compound, system, theory, remark, "transition-state level on the energy profile, with the gas-phase reactant as zero [eV]"
reaction chd* → cyclo[CH2CHCHCHCHCH]* + H* on Ru(0001) precovered with 2.9 tmm per nm², "1.02 nm² cell, chd: 1,3-cyclohexadiene, tmm: trimethylenemethane", RPBE//rev-vdW-DF2, -, 3.55
reaction CH3OH* → CH3* + OH* on Mo(110) precovered with 1.1 PhMe per nm², surface cell area 1.75 nm², rev-vdW-DF2, this method missed its lab check on clean surfaces' barriers; any barrier to entering the layer is left out, 0.18